First-principles data

HfGeSi₂O₈ in Pmmm by DFT-PBEsol -> mean electron mass 0.41 electron masses